{"formula": "BiSAt", "sg": "P21/m", "xc": "PET-MAD-S 1.6+D3(BJ) (machine-learned potential)", "remark": "doubtful: it relaxed to a cell whose proportions differ from the given one's by over 8%", "E_form [eV atom⁻¹]": -0.52}
{"formula": "Ta2V2W3", "sg": "R-3m", "xc": "SevenNet-0 (machine-learned potential)", "E_form [eV atom⁻¹]": -0.19}
{"formula": "SnMoS4", "sg": "Cm", "xc": "RPA@r2SCAN", "E_form [eV atom⁻¹]": -0.46}
{"formula": "MgTa2C", "sg": "P63/mmc", "xc": "AM05+SOC", "remark": "doubtful: it includes the strain energy of another functional's geometry", "E_form [eV atom⁻¹]": -0.32}
{"formula": "Li2CaI4", "sg": "Cmmm", "xc": "r²SCAN", "E_form [eV atom⁻¹]": -1.71}
{"formula": "Zr2Ta5NbO12", "sg": "P1", "xc": "r2SCAN+D3(BJ)-ATM", "remark": "doubtful: it includes the strain energy of another functional's geometry", "E_form [eV atom⁻¹]": -2.87}
{"formula": "ZnAgRhH6", "sg": "F-43m", "xc": "MS2", "E_form [eV atom⁻¹]": 0.17}
{"formula": "TiNbCN", "sg": "P4mm", "xc": "r²SCAN", "E_form [eV atom⁻¹]": -1.23}
{"formula": "Nb2GaC", "sg": "R3m", "xc": "PET-OMat-S (machine-learned potential)", "E_form [eV atom⁻¹]": -0.54}
{"formula": "Cs2PdH4", "sg": "I4/mmm", "xc": "SevenNet-l3i5 (machine-learned potential)", "E_form [eV atom⁻¹]": -0.28}
{"formula": "LaHfIr2", "sg": "P4/mmm", "xc": "PET-OMat-S (machine-learned potential)", "E_form [eV atom⁻¹]": -0.78}
{"formula": "VPt3Zn2", "sg": "P4/mmm", "xc": "r2SCAN+D3(BJ)-ATM", "E_form [eV atom⁻¹]": -0.61}
{"formula": "Sr3CaN2Br2", "sg": "Pm", "xc": "PET-OMAD-S (machine-learned potential)", "E_form [eV atom⁻¹]": -1.45}
{"formula": "KSrAs", "sg": "F-43m", "xc": "GGA-PBEsol", "E_form [eV atom⁻¹]": -0.73}
{"formula": "Rb2CdF2Cl2", "sg": "I4/mmm", "xc": "HSE", "E_form [eV atom⁻¹]": -2.21}
{"formula": "AuSn2Bi3", "sg": "Cc", "xc": "r²SCAN", "E_form [eV atom⁻¹]": 0.11}